| formula | symmetry | case | theory | remark | result |
|---|---|---|---|---|---|
| Sr2HfTiO6 | P4/mmm | -1% biaxial strain in the (001) plane | PET-OMAD-S (machine-learned potential) | - | strain energy Es 3.220 meV/atom; ⟨σ∥⟩ (tension positive) -4.123 GPa |
| YFeNi4O8 | F-43m | - | PBE+rVV10L | - | net spin moment 0.07 μB/atom |
| In5Al2GaTe8 | No. 5 | - | r2SCAN | - | volume per atom 32.2 Å3/atom |
| Li2CeYSe4 | No. 12 | - | PBEsol | - | volume per atom 23.0 Å3/atom |
| WReSe4 | No. 187 | 3 GPa | optB88-vdW | - | DOS within ~0.2 eV of EF 0.529 states/eV per atom |
| LaLuO3 (lanthanum lutetium oxide) | No. 164 | - | mBJ | doubtful | effective mass of electrons 4.45 m_e |
| K4Cl3Br | R-3m | +2% biaxial strain in the (0001) plane | PBEsol | - | strain along the (0001) plane normal -2.151 % |
| AlInN2 | P3m1 | - | r2SCAN | - | volume per atom 12.9 Å3/atom |
| Tl2ClBr | No. 123 | - | LDA | - | enthalpy of formation -1.07 eV atom⁻¹ |
| MoTe2 (molybdenum ditelluride) | - | isolated sheet, uniaxial strain εyy = -0.8%, y in-plane and ⊥ shortest lattice vector | LDA | - | directional harmonic mean hole mass ⟨1/mh*⟩⁻¹ 0.667 m_e; strain energy Es 0.641 meV/atom; σ2D (uniaxial, tensile positive) -0.727 N/m |
| ScB7N8 | No. 8 | - | PBE+D3(BJ) | - | mean distance d_avg of the 3 nearest atoms from the Sc site 2.001 Å |
| ScInAlN3 | No. 107 | - | LDA | doubtful: it includes the strain energy of another functional's geometry | enthalpy of formation -1.36 eV atom⁻¹ |
| Pb2ZrSnO6 | No. 107 | - | vdW-DF-cx | - | volume per atom 14.3 Å3/atom |
| Sr2CuO2Br2 | No. 139 | uniaxial strain ∥ [001]: +0.75% | PBE+D3(BJ) | doubtful | uniaxial stress σ (positive in tension) 0.055 GPa |
| CeRu4P12 | No. 204 | - | MACE-MPA-0 (machine-learned potential) | without LO-TO splitting | highest phonon wavenumber at q = 0 (without LO–TO splitting) 411 cm-1 |
| SnSiGe2 | No. 156 | - | PET-OMAD-S (machine-learned potential) | - | volume per atom 24.7 Å3/atom |
| ScB2N3 | No. 167 | - | LDA | doubtful: it includes the strain energy of another functional's geometry | enthalpy of formation -1.31 eV atom⁻¹ |
| SnPbSe2 | - | sheet | PBE | - | nearest-neighbor distance averaged over all atoms 2.770 Å; z_max − z_min of the atomic positions 2.795 Å; unit-cell parameter a 4.344 Å; lattice constant b 4.417 Å; mean distance d_avg of the 3 nearest atoms from the Pb site 2.947 Å |
| Ni4NbZrSi4 | No. 65 | - | r2SCAN | - | DOS within ~0.2 eV of EF 0.567 states/eV per atom |
| VMn6Sn6 | P6/mmm | - | PBE | - | net spin moment 0.86 μB/atom |
| AgMnNiF6 | No. 102 | - | PBE+U | - | net spin moment 0.67 μB/atom |
| CdZnSSe | P3m1 | -2% biaxial strain in the (0001) plane | PBEsol | - | effective mass of electrons 0.08 m_e |
| GaAl2P2N | P3m1 | - | MACE-MPA-0 (machine-learned potential) | - | C44 45.64 GPa; Poisson's ratio νH in the Hill approximation 0.304; empirically predicted hardness HV 6.878 GPa; polycrystalline P-wave velocity 7.061 km/s; transverse sound velocity vt of the polycrystalline aggregate 3.746 km/s; elastic Debye temperature θD 484.5 K |
| W2Se3S | - | sheet | PBEsol | - | directional harmonic mean hole mass ⟨1/mh*⟩⁻¹ 0.438 m_e |
| Cu2CoMnO4 | No. 119 | -0.5% biaxial strain parallel to (001) | PBEsol | - | volume per atom 9.3 Å3/atom |
| GaInAl2O6 | No. 164 | - | PBEsol | - | C13 127.3 GPa; C33 345.5 GPa; C44 118.5 GPa; Poisson's ratio νH in the Hill approximation 0.300; polycrystalline P-wave velocity 7.821 km/s; transverse sound velocity vt of the polycrystalline aggregate 4.181 km/s |
| PbMgSe2 | No. 156 | - | PET-OMAD-S (machine-learned potential) | - | enthalpy of formation -0.72 eV atom⁻¹ |
| Ta2NbWSe8 | No. 10 | - | PBEsol | - | DOS within ~0.4 eV of EF 0.632 states/eV per atom |
| ReMo3S8 | No. 187 | - | GFN1-xTB (tight binding) | doubtful: it relaxed to a cell whose proportions differ from the given one's by over 8% | C33 78.91 GPa; C44 5.11 GPa; Poisson's ratio νH in the Hill approximation 0.343 |
| ZnSiN2 (zinc silicon nitride) | No. 160 | 5 GPa | PBE+D3(BJ) | - | calculated energy gap 0.88 eV |
| Hg3S2Se | No. 156 | - | PBEsol | - | enthalpy of formation -0.18 eV atom⁻¹ |
| Ti6GaSb | No. 187 | - | PBE | - | enthalpy of formation -0.33 eV atom⁻¹ |